Calculated properties

Formula, Symmetry, Case, Theory, Remark, Result
Ag₂SiS₃, "Cmc2₁, #36", -, HLE17, -, m_h* (harmonic average over directions) 1.121 m_0
Li2ZrF6, P-31m, "(11-20) surface, 5.0 Å film", GGA-PBEsol, -, ionisation energy 8.59 eV
Ag5Al, P-62m, "(10-10) surface, 4.3 Å film", HSEsol, -, DOS near E_F (about ±0.2 eV) 0.192 states/eV per atom
La2Au6Al, P-3m1, "(11-20) surface, 12.5 Å film", HSE, -, DOS near E_F (about ±0.2 eV) 0.364 states/eV per atom
Sc₂Ru₃In, "Cmmm, #65", "neutral antisite indium on the scandium sublattice, periodic cell with 24 atoms", r²SCAN+D3(BJ)+SOC, -, DOS near E_F (about ±0.4 eV) 0.918 states/eV per atom
cubic rhenium trioxide, -, -, r²SCAN+rVV10, -, DOS near E_F (about ±0.4 eV) 0.215 states/eV per atom
ScIn₃Si₄O₁₄, "R3̄m, #166", -, HSE, -, theoretical band-gap energy 4.22 eV
TiRhCu₂, "I4/mmm, #139", "scandium-for-titanium substitution, substituted fraction x = 1/9", r²SCAN, -, unit-cell parameter a 3.580 Å; length of lattice vector c 8.194 Å; mean distance between the dopant and its 12 nearest neighbours 2.697 Å; per-atom volume change ΔV/V_0 0.810 %
TaSn₃Te₄S₂Se₂, "Pm, #6", -, rev-vdW-DF2, -, reflectivity R(λ = 589 nm) 41.24 %; refractive index n (λ = 589 nm) 2.756; optical extinction coefficient at a wavelength of 589 nm 2.157; refractive index n (λ = 193 nm) 1.174; optical extinction coefficient at a wavelength of 193 nm 2.154
SnGeSi₁₄, "R3m, #160", "neutral missing silicon atom (site 9 of 14), 48-atom simulation cell, with respect to the elemental phases", PET-OMat-S (machine-learned potential), -, ΔE_f 3.58 eV
LiBaSr₃Bi₃O₁₂, "R3̄m, #166", -, r²SCAN, doubtful: the cell and its end members may not have kept one structure, excess enthalpy over a mechanical mixture of Im3̄m LiBa₄Bi₃O₁₂ and Im3̄m LiSr₄Bi₃O₁₂ 0.859 meV/atom
CaNi₂Cu₄, "I4/mmm, #139", "gold-for-nickel substitution, substituted fraction x = 1/8", AM05, -, DOS near E_F (about ±0.4 eV) 0.592 states/eV per atom
LiAlSiGeO6, P2, -, r²SCAN+D3(BJ), doubtful: it includes the strain energy of another functional's geometry, ΔH_f -2.59 eV per atom
HfVGe, P4/nmm, "(001) surface, 21.6 Å film", LDA, -, work function φ 3.31 eV
Cs₂Se₂O₅, "P1, #1", "neutral missing cesium atom (7-fold site), periodic cell with 27 atoms", GGA-PBEsol, -, average outward relaxation of the first-neighbor shell around the defect 0.381 Å; maximum host-atom displacement 1.067 Å
Ta₅Pt, "C2/m, #12", -, GGA-PBEsol, -, ΔH_f -0.27 eV per atom